## SrAgZn2In (Imm2)
PBEsol results
enthalpy of formation: -0.24 eV/atom

## Au5Ag2 (P-1), neutral Au vacancy (next to 3 Ag and 9 Au), 28-atom cell
HSE06 results
DOS near E_F (about ±0.4 eV): 0.229 states/eV per atom

## Si, Cl_Si, site fraction 1/32
EV93 results
remark: doubtful: the moment doesn't fit the electron count, so bands are partly filled on this k-mesh
total spin magnetic moment of the cell: 0.555 μB
max. atomic spin moment m_s: 0.051 μB

## Ni2CuAl (110) (Pmmm), film 10.3 angstroms in thickness
r²SCAN results
E_surf: 1.83 J/m^2